Calculated properties

| crystal | symmetry | case | functional | bulk modulus [GPa] | measured |
|---|---|---|---|---|---|
| ordered Sc0.5Al0.5N | R-3m | - | LDA | 243 | - |
| PtOTe | P3m1 | - | PBE | 90 | - |
| Sn2GeSi5 | Cm | - | PET-MAD-S 1.6 (machine-learned potential) | 70 | - |
| ordered Sc0.8Ga0.2N | C2/m | - | PET-OMAD-S (machine-learned potential) | 198 | - |
| MgCu4O5 | I-4 | - | MACE-MPA-0 (machine-learned potential) | 104 | - |
| Na3Cu5O4 | Cm | - | MACE-MPA-0 (machine-learned potential) | 59 | - |
| MoRu2Ni | P-6m2 | - | PET-OMat-S (machine-learned potential) | 244 | - |
| PtIn2 | Fm-3m | - | PBEsol | 108 | - |
| B4 MgS | - | - | PBEsol | 58 | MgS (Fm-3m): bulk modulus 78.9 GPa |
| GeSSe | C2/m | - | PET-MAD-S 1.6+D3(BJ) (machine-learned potential) | 41 | - |
| In2GaPAs2 | P3m1 | - | PET-OMAD-S (machine-learned potential) | 60 | - |
| KSb2 | Fd-3m | on the lattice of KBi2 | optB88-vdW | 21 | - |
| RbKBrI | P4/mmm | - | PBE | 11 | - |
| SnGeSi4N8 | R3m | - | PET-MAD-S 1.6 (machine-learned potential) | 260 | - |
| Cs4TlVP4 | I222 | - | SevenNet-0 (machine-learned potential) | 13 | - |
| BaZrP2O8 | P-3m1 | - | PET-OMat-S (machine-learned potential) | 63 | - |
| Sn4STe3 | Pm | - | SevenNet-l3i5 (machine-learned potential) | 30 | - |
| Sb | P63/mmc | - | PBE+D3(BJ) | 57 | Sb (R-3m): bulk modulus 39.7 GPa |
| CuAu-ordered GaAlN2 | P-4m2 | - | PET-MAD-S 1.6 (machine-learned potential) | 198 | - |
| CoNi5O6 | P-3m1 | - | PET-OMat-S (machine-learned potential) | 180 | - |
| Cu2GaScO4 | P-3m1 | - | MACE-MPA-0 (machine-learned potential) | 131 | - |
| Sn2CGe | P-4m2 | - | PET-OMat-S (machine-learned potential) | 66 | - |
| FeCoNi2 | Pmmm | - | EAM (force field) | 163 | - |
| ScMn5Sn2C2 | I4/mmm | - | MACE-MPA-0 (machine-learned potential) | 96 | - |
| MnPtSb | F-43m | - | PBE | 110 | - |
| InAl2NP2 | P3m1 | - | PET-MAD-S 1.6+D3(BJ) (machine-learned potential) | 94 | - |
| InGaNAs | Pmm2 | - | PBE | 81 | - |
| ThPt2 | Fd-3m | - | PBEsol | 194 | - |
| L12 ScGa3 | Pm-3m | - | MACE-MPA-0 (machine-learned potential) | 84 | - |
| Ag2AlGaS4 | I-4 | - | PET-OMAD-S+D3(BJ) (machine-learned potential) | 77 | - |
| Fe2RuNi | R-3m | - | SevenNet-0 (machine-learned potential) | 177 | - |
| Pt3PdSi4 | Pm | - | PET-OMAD-S (machine-learned potential) | 179 | - |